{"formula": "α-cristobalite SiO2(101) with 4.9 single silanols per nm²", "case": "surface O atom (bonded to Si, and to Ta of the adsorbate; 0.3 Å below the adsorbate-free surface's top heavy atom) beside the adsorbed product of the step Ta-O-H* + Hf(NMe2)4 → Ta-O-Hf(NMe2)3* + HNMe2 (earlier: TaCl5 binds at O-H and loses Cl as HCl, then H2O replaces the grafted group's Cl with OH, releasing HCl (four times)), coverage 0.61 per nm²", "xc": "r2SCAN on r2SCAN+rVV10 geometries", "remark": "the product may have lower forms", "Bader effective charge of oxygen in the ground state [e]": -1.45, "Bader atomic charge q(O) in the core-hole final state, hole charge counted [e]": -0.83}
{"formula": "monoclinic HfO₂", "sg": "P2₁/c", "case": "interstitial F complexed with interstitial H (Fᵢ–Hᵢ), charge state 0", "xc": "r²SCAN", "Bader partial charge q on one oxygen atom lying 4.0 Å from the defect center [e]": -1.28, "Bader partial charge q on one oxygen atom lying 4.3 Å from the defect center [e]": -1.35, "Bader partial charge q on one oxygen atom lying 5.5 Å from the defect center [e]": -1.27}
{"formula": "hydroxylated α-Al₂O₃(0001) termination with 15.3 μ-OH/nm²", "case": "surface O atom (bonded to H and 2 Al, and to Ge of the adsorbate; donating 2 H bonds to O; 0.1 Å above the adsorbate-free surface's top heavy atom) beside intact adsorbed GeCl2, θ = 0.73 nm⁻²", "xc": "r2SCAN on r2SCAN+rVV10 geometries", "Bader effective charge of oxygen in the ground state [e]": -1.46, "Bader atomic charge q(O) in the core-hole final state, hole charge counted [e]": -0.93}